Calculated properties

vdW-DF3-opt1 predicts that Ba2ScAgO4 (P4/mmm) has a B_0 of 93 GPa.